Computed values

Formula & Space group & Theory & Change in DFT band gap on going to the half-Heusler structure [eV] & Volume difference of the half-Heusler phase relative to the original structure [%] \\
\hline
ZrVSi & P4/nmm & the relaxation of a second structure type (r2SCAN) & 0.00 & 13.7 \\